compound, system, theory, remark, result
hydrogen–silver neutral-atom pair in isolation, "lowest-energy electronic solution found, head-on encounter, energy as ECM", scalar-relativistic ωB97M-V, not checked against measurements, classical turning point at 1 eV 1.121 angstrom; classical turning point at 3 eV 1.041 angstrom; classical turning point at 10 eV 0.887 angstrom; classical turning point at 30 eV 0.706 angstrom; classical turning point at 100 eV 0.508 angstrom; classical turning point at 300 eV 0.3465 angstrom
nickel–silver neutral-atom pair in isolation, "lowest-energy electronic solution found, head-on encounter, energy as ECM", scalar-relativistic PBE0, not checked against measurements, classical turning point at 1000 eV 0.610 angstrom; classical turning point at 3000 eV 0.4387 angstrom
an isolated pair of neutral Ti and Ru atoms, "lowest electronic state found, head-on collision, by centre-of-mass energy", scalar-relativistic Hartree-Fock, not checked against measurements, classical turning point at 10 eV 1.455 angstrom; classical turning point at 30 eV 1.241 angstrom; classical turning point at 100 eV 1.006 angstrom; classical turning point at 300 eV 0.800 angstrom; classical turning point at 1000 eV 0.588 angstrom; classical turning point at 3000 eV 0.4048 angstrom
chromium–copper neutral-atom pair in isolation, "lowest-energy electronic solution found, head-on encounter, energy as ECM", scalar-relativistic CCSD(T), "not checked against measurements; less sure, as one determinant describes the pair poorly", classical turning point at 1 eV 1.780 angstrom; classical turning point at 3 eV 1.652 angstrom; classical turning point at 10 eV 1.433 angstrom; classical turning point at 30 eV 1.198 angstrom; classical turning point at 100 eV 0.941 angstrom
carbon–lead neutral-atom pair in isolation, "lowest-energy electronic solution found, head-on encounter, energy as ECM", scalar-relativistic MP2, "not checked against measurements; lacks spin-orbit coupling, which matters here", classical turning point at 1 eV 1.551 angstrom; classical turning point at 3 eV 1.480 angstrom; classical turning point at 10 eV 1.333 angstrom; classical turning point at 30 eV 1.141 angstrom; classical turning point at 100 eV 0.894 angstrom
calcium–technetium neutral-atom pair in isolation, "lowest-energy electronic solution found, head-on encounter, energy as ECM", scalar-relativistic Hartree-Fock, not checked against measurements, classical turning point at 3000 eV 0.3934 angstrom
magnesium–arsenic neutral-atom pair in isolation, "lowest-energy electronic solution found, head-on encounter, energy as ECM", scalar-relativistic LDA, not checked against measurements, classical turning point at 1 eV 1.869 angstrom; classical turning point at 3 eV 1.733 angstrom; classical turning point at 10 eV 1.491 angstrom; classical turning point at 30 eV 1.191 angstrom; classical turning point at 100 eV 0.898 angstrom; classical turning point at 300 eV 0.682 angstrom
lithium–gallium neutral-atom pair in isolation, "lowest-energy electronic solution found, head-on encounter, energy as ECM", scalar-relativistic Hartree-Fock, not checked against measurements, classical turning point at 1 eV 1.903 angstrom; classical turning point at 3 eV 1.587 angstrom; classical turning point at 10 eV 1.211 angstrom; classical turning point at 30 eV 0.907 angstrom; classical turning point at 100 eV 0.649 angstrom; classical turning point at 300 eV 0.4417 angstrom
an isolated pair of neutral As and Zr atoms, "lowest electronic state found, head-on collision, by centre-of-mass energy", scalar-relativistic ωB97M-V, not checked against measurements, classical turning point at 1000 eV 0.619 angstrom; classical turning point at 3000 eV 0.4398 angstrom
an isolated pair of neutral As and Lu atoms, "lowest electronic state found, head-on collision, by centre-of-mass energy", scalar-relativistic ωB97M-V, not checked against measurements, classical turning point at 1000 eV 0.665 angstrom; classical turning point at 3000 eV 0.4879 angstrom
an isolated pair of neutral Zr and Os atoms, "lowest electronic state found, head-on collision, by centre-of-mass energy", scalar-relativistic MP2, "not checked against measurements; lacks spin-orbit coupling, which matters here; less sure, as one determinant describes the pair poorly; far from CCSD(T), as second order isn't enough", classical turning point at 1 eV 1.583 angstrom; classical turning point at 3 eV 1.559 angstrom; classical turning point at 10 eV 1.492 angstrom
bromine–tungsten neutral-atom pair in isolation, "lowest-energy electronic solution found, head-on encounter, energy as ECM", scalar-relativistic ωB97M-V, not checked against measurements, classical turning point at 300 eV 0.919 angstrom; classical turning point at 1000 eV 0.679 angstrom; classical turning point at 3000 eV 0.503 angstrom
vanadium–antimony neutral-atom pair in isolation, "lowest-energy electronic solution found, head-on encounter, energy as ECM", scalar-relativistic CCSD(T), not checked against measurements, classical turning point at 1 eV 1.959 angstrom; classical turning point at 3 eV 1.858 angstrom; classical turning point at 10 eV 1.657 angstrom; classical turning point at 30 eV 1.413 angstrom; classical turning point at 100 eV 1.127 angstrom; classical turning point at 300 eV 0.855 angstrom
helium–sulfur neutral-atom pair in isolation, "lowest-energy electronic solution found, head-on encounter, energy as ECM", scalar-relativistic PBE0, not checked against measurements, classical turning point at 1 eV 1.813 angstrom; classical turning point at 3 eV 1.205 angstrom; classical turning point at 10 eV 0.929 angstrom; classical turning point at 30 eV 0.730 angstrom; classical turning point at 100 eV 0.523 angstrom; classical turning point at 300 eV 0.3393 angstrom
copper–platinum neutral-atom pair in isolation, "lowest-energy electronic solution found, head-on encounter, energy as ECM", scalar-relativistic MP2, "not checked against measurements; lacks spin-orbit coupling, which matters here", classical turning point at 1 eV 1.773 angstrom; classical turning point at 3 eV 1.696 angstrom; classical turning point at 10 eV 1.543 angstrom; classical turning point at 100 eV 1.101 angstrom
lithium–copper neutral-atom pair in isolation, "lowest-energy electronic solution found, head-on encounter, energy as ECM", scalar-relativistic LDA, not checked against measurements, classical turning point at 1 eV 1.374 angstrom; classical turning point at 3 eV 1.253 angstrom; classical turning point at 10 eV 1.043 angstrom; classical turning point at 30 eV 0.834 angstrom; classical turning point at 100 eV 0.614 angstrom; classical turning point at 300 eV 0.4226 angstrom
magnesium–argon neutral-atom pair in isolation, "lowest-energy electronic solution found, head-on encounter, energy as ECM", scalar-relativistic Hartree-Fock, not checked against measurements, classical turning point at 1 eV 2.440 angstrom; classical turning point at 3 eV 1.932 angstrom; classical turning point at 10 eV 1.546 angstrom; classical turning point at 30 eV 1.244 angstrom; classical turning point at 100 eV 0.889 angstrom; classical turning point at 300 eV 0.622 angstrom
silicon–indium neutral-atom pair in isolation, "lowest-energy electronic solution found, head-on encounter, energy as ECM", scalar-relativistic PBE0, not checked against measurements, classical turning point at 1000 eV 0.544 angstrom; classical turning point at 3000 eV 0.369 angstrom
chlorine–copper neutral-atom pair in isolation, "lowest-energy electronic solution found, head-on encounter, energy as ECM", scalar-relativistic MP2, not checked against measurements, classical turning point at 1 eV 1.515 angstrom; classical turning point at 3 eV 1.458 angstrom; classical turning point at 10 eV 1.328 angstrom; classical turning point at 30 eV 1.140 angstrom; classical turning point at 100 eV 0.893 angstrom; classical turning point at 300 eV 0.691 angstrom
neon–tantalum neutral-atom pair in isolation, "lowest-energy electronic solution found, head-on encounter, energy as ECM", scalar-relativistic ωB97M-V, not checked against measurements, classical turning point at 1000 eV 0.510 angstrom; classical turning point at 3000 eV 0.349 angstrom
magnesium–osmium neutral-atom pair in isolation, "lowest-energy electronic solution found, head-on encounter, energy as ECM", scalar-relativistic ωB97M-V, not checked against measurements, classical turning point at 300 eV 0.774 angstrom; classical turning point at 1000 eV 0.546 angstrom; classical turning point at 3000 eV 0.3776 angstrom
magnesium–chromium neutral-atom pair in isolation, "lowest-energy electronic solution found, head-on encounter, energy as ECM", scalar-relativistic LDA, not checked against measurements, classical turning point at 1000 eV 0.4214 angstrom; classical turning point at 3000 eV 0.2722 angstrom
an isolated pair of neutral C and La atoms, "lowest electronic state found, head-on collision, by centre-of-mass energy", scalar-relativistic ωB97M-V, not checked against measurements, classical turning point at 1000 eV 0.4387 angstrom; classical turning point at 3000 eV 0.2799 angstrom
an isolated pair of neutral Ne and Hf atoms, "lowest electronic state found, head-on collision, by centre-of-mass energy", scalar-relativistic CCSD(T), "not checked against measurements; lacks spin-orbit coupling, which matters here; less sure, as one determinant describes the pair poorly", classical turning point at 100 eV 0.936 angstrom; classical turning point at 300 eV 0.713 angstrom
gallium–krypton neutral-atom pair in isolation, "lowest-energy electronic solution found, head-on encounter, energy as ECM", scalar-relativistic ωB97M-V, not checked against measurements, classical turning point at 1000 eV 0.603 angstrom; classical turning point at 3000 eV 0.4188 angstrom
an isolated pair of neutral K and Ga atoms, "lowest electronic state found, head-on collision, by centre-of-mass energy", scalar-relativistic Hartree-Fock, not checked against measurements, classical turning point at 1000 eV 0.519 angstrom; classical turning point at 3000 eV 0.3471 angstrom
vanadium–tantalum neutral-atom pair in isolation, "lowest-energy electronic solution found, head-on encounter, energy as ECM", scalar-relativistic PBE0, "not checked against measurements; lacks spin-orbit coupling, which matters here", classical turning point at 1 eV 1.629 angstrom; classical turning point at 3 eV 1.557 angstrom; classical turning point at 10 eV 1.425 angstrom; classical turning point at 30 eV 1.255 angstrom; classical turning point at 100 eV 1.036 angstrom
beryllium–aluminum neutral-atom pair in isolation, "lowest-energy electronic solution found, head-on encounter, energy as ECM", scalar-relativistic Hartree-Fock, not checked against measurements, classical turning point at 1000 eV 0.2301 angstrom; classical turning point at 3000 eV 0.1224 angstrom
fluorine–rubidium neutral-atom pair in isolation, "lowest-energy electronic solution found, head-on encounter, energy as ECM", scalar-relativistic ωB97M-V, not checked against measurements, classical turning point at 1000 eV 0.4398 angstrom; classical turning point at 3000 eV 0.287 angstrom
zinc–ruthenium neutral-atom pair in isolation, "lowest-energy electronic solution found, head-on encounter, energy as ECM", scalar-relativistic CCSD(T), not checked against measurements, classical turning point at 1000 eV 0.611 angstrom; classical turning point at 3000 eV 0.4387 angstrom
beryllium–osmium neutral-atom pair in isolation, "lowest-energy electronic solution found, head-on encounter, energy as ECM", scalar-relativistic ωB97M-V, not checked against measurements, classical turning point at 300 eV 0.582 angstrom; classical turning point at 1000 eV 0.3894 angstrom; classical turning point at 3000 eV 0.2493 angstrom
an isolated pair of neutral K and In atoms, "lowest electronic state found, head-on collision, by centre-of-mass energy", scalar-relativistic Hartree-Fock, not checked against measurements, classical turning point at 1000 eV 0.597 angstrom; classical turning point at 3000 eV 0.4035 angstrom